Computed values

Within r²SCAN+U, monoclinic SrCrP2O7 (P21/c, No. 14) is found to have a conduction-band effective mass of 12.00 m₀.
tetragonal Ni2AgGa2 (P4/mbm, No. 127) was studied in r²SCAN, where its C_abs/V of a small sphere in water (400–700 nm) equals 16 μm²/μm³ and its C_abs/V of a small sphere in water (700–1350 nm) equals 7.3 μm²/μm³.
Within r²SCAN, hexagonal HfTiSbAs (P63mc, No. 186) is found to have a CIELAB lightness L* of 74, a color coordinate a* of 0.00, a yellowness (b*) of -1 and a CIELAB chroma C* of 1.
Within r²SCAN, K2NaRhH6 (P-3m1) is found to have a ΔE_f of -0.4 eV/atom.
Within r²SCAN shifted to the HSE06 gap, cubic K4HF3 (Pm-3m, No. 221) is found to have an energy at which direct absorption first reaches 10 per micrometre of 6.31 eV, a direct-transition absorption coefficient α(589 nm) of 0.00 per μm and an ideal solar conversion efficiency of a 0.5 micron thick PV cell without phonon-assisted absorption of 0.0 %.
Within r²SCAN, tetragonal cobalt(II) phosphide (Co3P2) (P-4m2, No. 115) is found to have a N_3d(E_F) of Co in states/(eV·Co atom) of 0.90 and a N_3p(E_F) of P in states/(eV·P atom) of 0.19.
Within r²SCAN+U, triclinic Ni3Mn2Nb(PO4)6 (P1, No. 1) is found to have a Nb-site V_zz of -9.48 ×10²¹ V/m², a η of the EFG at Nb of 0.30, an absolute value of the nuclear quadrupole coupling constant of niobium of 73.3 MHz and a highest Nb NQR frequency of 12.1 MHz.
Within r²SCAN+rVV10 shifted to the HSE06 gap, tetragonal BaCuSb (I41md, No. 109) is found to have a long-wavelength refractive index of 3.54, an electronic contribution to the dielectric constant of 12.5, a real part of the complex refractive index at 589 nm of 4.84, a double refraction at long wavelengths of 0.342, a 589 nm birefringence of 0.262 and an energy at which direct absorption first reaches 1 per micrometre of 0.97 eV.